Crystal & Space group & Functional & Reciprocal of the direction-averaged inverse hole effective mass [m0] & Mixing energy relative to LuBiO₄ and LuSbO₄ in the C2/c structure [meV atom⁻¹] \\
\hline
BiLu₂SbO₈ & C2 & BEEF-vdW & 3.459 & 7.952 \\